Calculated properties

TASK predicts that oxygen vacancy (V_O) in the vicinity of the HfSiO₄/Si(001) interface (interface 2 (bottom Si(001) face against a-HfSiO₄), d = 2.9 Å into the HfSiO₄, site bonded to 3 Hf atoms) (remark: one site in one model; shallow levels aren't counted; includes a wider rearrangement of the stack; a lower structure may be missing) has a stable defect charge at EF − EV = 0, with EV that of Si of 2 e and a q(EF = EC), Si of 0.00 e.

HISS predicts that a Si vacancy near the interface of SiO2 on Si(001) (model 2) (2.7 Å into the Si from interface 1) (remark: one site in one model; shallow levels aren't counted; includes a wider rearrangement of the stack) has a stable defect charge at EF − EV = 0, with EV that of Si of 1 e and a q(EF = EC), Si of -1 e.

HSE06 hybrid DFT predicts that interstitial H in the Si₃N₄/Si(111) interface region (within amorphous Si₃N₄, 1.3 Å off interface 2, attached to 1 N in charge state q = +1, to 1 N in charge state q = -1) (remark: one site in one model; shallow levels aren't counted; its rebonding leaves an atom further out short of a bond; the H stays a proton, with its electrons on the stack's own atoms) has a stable defect charge at EF − EV = 0, with EV that of Si of 1 e and a q(EF = EC), Si of -1 e.

r2SCAN meta-GGA predicts that Si-site N complexed with H in the vicinity of the Si(001)–Si₂N₂O interface (at a depth of 3.9 Å in the Si from interface 1) (remark: one site in one model; shallow levels aren't counted; includes a wider rearrangement of the stack) has a stable defect charge at EF − EV = 0, with EV that of Si of 1 e and a q(EF = EC), Si of 0.00 e.

HSE06 hybrid DFT predicts that a Si vacancy with added 2 H near the interface of Si₄O₅N₂ on Si(001) (at a depth of 3.4 Å in the Si from interface 1) (remark: one site in one model; shallow levels aren't counted) has a stable defect charge at EF − EV = 0, with EV that of Si of 0.00 e and a q(EF = EC), Si of -1 e.

HSE06 hybrid DFT gives an O vacancy near the interface in Hf₀.₅Zr₀.₅O₂/SiO₂/Si(001) (2.7 Å into the amorphous Hf0.5Zr0.5O2 from interface 2, the first interface of SiO2 with Hf0.5Zr0.5O2, at a site bonded to 1 Hf + 2 Zr) (remark: one site in one model; shallow levels aren't counted; includes a wider rearrangement of the stack; a lower structure may be missing) a stable defect charge at EF − EV = 0, with EV that of Si of 2 e and a q(EF = EC), Si of 0.00 e.